According to r2SCAN, the fcc Cu(111)/TiN(001)/fcc Cu(111) junction with 2 atomic layers of rock-salt TiN (bottom layer first, near-coincidence cell with 5, 3 and 5 surface unit cells, strain no more than 2.3%, twist angles between neighbouring crystals' close-packed directions θ1 = 14°, θ2 = 14°, parallel lead orientations (no twin)) (remark: an idealized interface) has an areal Bader charge density of the bottom Cu of -1.2 e/nm², a total Bader net charge of the TiN divided by cross-sectional area of 2.5 e/nm² and a net sheet charge density of the upper Cu (Bader partitioning) of -1.2 e/nm².